Simulation summary

Formula & System & Functional & Electron affinity [eV] \\
\hline
zinc blende Si0.5Ge0.5 (110) surface & 5.9 Å thick hydrogen-passivated film & PBEsol & 3.2 \\